Simulation summary

* cubic BN, antisite boron on the nitrogen sublattice, charge 0, spin 1, about Cs symmetry, nucleus: N with 4 B at 1.54 to 1.58 Å, 2.57 Å from the atom with the most spin, mean of 2 alike: r2SCAN on HSE06 geometries (remark: the ground state is unsure) ¹⁴N NQCC -0.26 MHz, spin-up minus spin-down electron count in the atom's Voronoi cell 0.051 electrons
* (111)-oriented copper with 6.1 × 10¹⁴ iodine atoms/cm² added to its bare surface, recoil ejection of CuI from the surface, kick along the outward normal to the group CuI as a whole with ligands that it shared with its neighbours, which has 9 Cu-Cu and 2 I-Cu bonds to the surface and whose Cu lies 2.22 Å below the highest atom, 0.66 nm² cell at 0 K, one trajectory after a recoil of 5.973 eV: r2SCAN molecular dynamics outward normal displacement Δz of CuI at 23.03 fs 0.560 angstrom, outward normal displacement Δz of CuI at 46.46 fs 1.08 angstrom, outward normal displacement Δz of CuI at 66.68 fs 1.51 angstrom, outward normal displacement Δz of CuI at 92.21 fs 2.00 angstrom, outward normal displacement Δz of CuI at 125.94 fs 2.59 angstrom, outward normal displacement Δz of CuI at 153.1 fs 3.01 angstrom
* elementary step Mo(NH3)Br3* → Mo(HBr)(NH2)Br2* on β-Mo2N(001) with Mo/N termination: harmonic transition-state theory on r2SCAN+rVV10//rev-vdW-DF2 (remark: the same calculation in rev-vdW-DF2 missed its lab check on barriers; may include the slab's own magnetism; the barrier may be too low, as DFT didn't follow the whole path; the barrier may be far too high, as the path may not begin at the reactant's lowest pose) log10 k_fwd (s⁻¹) at 200 °C -9.9, log10 k_fwd (s⁻¹) at 300 °C -5.9, log10 k_fwd (s⁻¹) at 400 °C -3.0
* gaseous SiHMeCl, name: chlorohydrido(methyl)silicon: binary-encounter-Bethe (BEB) theory on G0W0 levels//ωB97X-D3(BJ) (remark: not checked against measurements) total electron ionization cross section at 70 eV 10.5 Å², total electron ionization cross section at 100 eV 9.92 Å², total electron ionization cross section at 200 eV 7.50 Å², total electron ionization cross section at 500 eV 4.23 Å², total electron ionization cross section at 1000 eV 2.52 Å²
* interstitial N atom beneath the W(110) surface, the most weakly bound atom of an adsorbed layer of 10.5 N atoms/nm² (6 per cell), with the others left on the surface, most stable site up to 2.15 Å deep: rev-vdW-DF2 max. host atom displacement (combined effect of all N in the cell) 0.81 angstrom, substrate deformation energy per supercell caused by all its N atoms 2.86 eV
* TiC (Fm-3m), lithium interstitial: RPBE on r2SCAN geometries (remark: not checked against measurements) solution energy of Li relative to bulk Li 3.81 eV
* Re (P63/mmc), decohesion between adjacent (0001) planes, cut between atomic planes 2.23 Å apart: r2SCAN meta-GGA (remark: not checked against measurements; in r2SCAN the structure is unstable, or nearly so, even before it's strained) unrelaxed cleavage energy (total for both faces) 6.16 J m-2, theoretical cohesive strength for rigid-block separation 44.3 GPa, separation δ at maximum traction 0.54 angstrom, unrelaxed work of separation per bond broken 0.84 eV
* non-polar orthorhombic (Pbcn) HfO2 with C on 3.12% of the anion sites and compensating vacancies on 3.12% of the O sites, stress-free, Hf32C2O60 cell: r2SCAN+rVV10 ECN of Hf 5.7, mean interatomic distance from Hf to its bonded neighbors 2.082 angstrom, ECN of O 2.9, mean interatomic distance from O to its bonded neighbors 2.082 angstrom, ECN of C 4.0, mean interatomic distance from C to its bonded neighbors 2.124 angstrom